- Fe2Pt3Ni3 (P4mm): PBE (remark: doubtful: it includes the strain energy of another functional's geometry) E_form -0.14 eV/atom
- MoSe2 (R3m, no. 160), constrained to the MoS2 lattice: rev-vdW-DF2 theoretical minimum direct band gap 1.400 eV [experiment: unstrained MoSe2 (P63/mmc): smallest direct gap 1.57 eV (300 K, A exciton transition energy, exciton binding not added)]